Simulation summary

| Formula | Case | Theory | Remark | a-axis Born effective charge averaged over the Ti atoms [e] | bb component of the Born effective charge tensor averaged over Ti sites [e] | Mean Ti Born charge Z* parallel to the c axis [e] | a-axis Born effective charge averaged over the O atoms [e] | bb component of the Born effective charge tensor averaged over O sites [e] | Mean O Born charge Z* parallel to the c axis [e] |
|---|---|---|---|---|---|---|---|---|---|
| anatase TiO2 | (112) film at +1% biaxial strain, space group C2/c, the ideal anatase cell's axes a ≤ b | PBEsol on r²SCAN+rVV10 geometries | not checked against measurements | 6.54 | 6.54 | 5.74 | -3.27 | -3.27 | -2.87 |